1. B1 CdO (001), 16.5 Å thick: GGA-PBEsol (remark: doubtful) work function 4.96 eV
2. LaSc3N2O3 [Cm]: HSE density 4.570 g/cm³, mean distance to the nearest neighbour 2.140 Å, lattice constant a 11.26 Å, lattice constant b 3.274 Å, lattice constant c 8.140 Å, β of the conventional cell 122.1 °
3. NaCd2InS4 (100) [I-42m], 9.0 Å thick: HSE calculated smallest direct gap 2.433 eV
4. NaCaVO4 [Cmcm], Mo_{V}, on 1 of 4 sublattice sites: GGA-PBEsol substitution energy 3.12 eV
5. GaNbO4 (010) [Pnc2], 4.7 Å thick: GGA-PBEsol ionization energy 8.67 eV
6. Pd4Cu3As [I4/mmm]: r²SCAN lattice constant a 4.392 Å, lattice constant c 11.33 Å
7. 12H-CdI2 [P-3m1], sheet, 1 layer: DFT-LDA energy of formation -0.95 eV/atom
8. Ag6SnSb [P4/mmm], Ga substituting for Sn, 1 in 4: DFT-LDA density of states within about 0.4 eV of the Fermi level 0.289 states/eV per atom
9. Y3Cu2Zn4 [C2/m]: r2SCAN+SOC density of states within about 0.2 eV of the Fermi level 0.750 states/eV per atom
10. CaPd2GaGe [P4/nmm], neutral Ge_{Pd} (4-fold site), 30-atom supercell: r²SCAN mean outward shift of the defect site's first shell of neighbours 0.065 Å, largest shift of a host atom 0.066 Å
11. Nd2CuZn4Ga3 [P-4m2]: GGA-PBEsol net moment 0.70 μB/atom
12. AlB2-type YB2 (10-11), 20.5 Å thick: DFT-LDA calculated band gap 0.00 eV; vs experimental value: bulk YB2 (P6/mmm): band gap = 0 eV (metallic, no gap)
13. In3NAsSb (010) [Cm], 4.1 Å thick: HSE ionization energy 5.57 eV
14. W3MoCrN5 [P3m1], Zr_{W} (site 2 of 3), on 1 of 12 sublattice sites: r²SCAN density of states within about 0.4 eV of the Fermi level 0.614 states/eV per atom
15. HfH2Se2 [P-1], neutral Se vacancy, 35-atom cell: HSE (remark: doubtful) calculated widest gap near the Fermi level 1.894 eV, net spin moment of the cell 0.500 μB, largest spin moment on one atom 0.052 μB
16. Rh2AgGa2 (100) [P4/mbm], 14.2 Å thick: GGA-PBEsol work function 4.55 eV
17. In6P2As3Sb (110) [P2/m], 3.4 Å thick: HSE (remark: doubtful: this k-mesh is coarse for a metal) ionization energy 4.69 eV
18. PtSbSe [Pmn21], (100) surface, 10.2 Å film: GGA-PBEsol calculated band gap 0.00 eV
19. CrIrNi (010) [P21/m], 6.2 Å thick: r²SCAN surface energy 2.64 J/m2
20. Mg2Au9Zn [P4/mmm], neutral V_{Mg}, 24-site supercell, all Δμ = 0 relative to the elemental phases: PET-MAD-S 1.6 (machine-learned potential) defect formation energy 1.78 eV
21. Zr3IrGa5 (10-10) [P-62m], 11.5 Å thick: r²SCAN calculated band gap 0.00 eV
22. CaPtH4 [Immm], (100) surface, 11.6 Å film: HSE electron affinity 3.51 eV
23. ZrIrPt2 [P4/mmm], Nb_{Zr}, on 1 of 8 sublattice sites: r2SCAN+SOC substitution energy 1.27 eV
24. Mn2PdAu3 [Cmmm], neutral V_{Mn}, 36-site supercell, all Δμ = 0 relative to the elemental phases: PET-OMat-S (machine-learned potential) defect formation energy 0.64 eV
25. Mg2Cd5ZnS8 [Cm], neutral V_{S} (site 6 of 8), 32-atom supercell: HSE mean outward shift of the defect site's first shell of neighbours -0.240 Å, largest shift of a host atom 0.571 Å
26. Mg2Tl (10-10) [P-62m], 7.0 Å thick: HSE calculated band gap 0.00 eV
27. θ-TaN [P-6m2]: r²SCAN density of states within about 0.2 eV of the Fermi level 0.029 states/eV per atom
28. PaP2 [P4/nmm], neutral V_{P} (8-fold site), 24-atom supercell: LDA+SOC density of states within about 0.4 eV of the Fermi level 1.019 states/eV per atom
29. moganite (SiO2), Yb_{Si} (site 2 of 2), on 1 of 12 sublattice sites: r²SCAN substitution energy 3.36 eV
30. Mg2Ru2P [C2/m], neutral O_{i}, 30-site supercell, all Δμ = 0 relative to the elemental phases: GGA-PBEsol defect formation energy -2.28 eV
31. Cs2UO4 [Cmmm], neutral V_{O} (4-fold site), 28-atom supercell: GGA-PBEsol mean outward shift of the defect site's first shell of neighbours 0.185 Å, largest shift of a host atom 0.294 Å
32. Sr3ZrFe2O9 [P-3m1], neutral V_{O} (next to 1 Fe and 1 Zr), 45-atom supercell: r²SCAN mean outward shift of the defect site's first shell of neighbours 0.060 Å, largest shift of a host atom 0.518 Å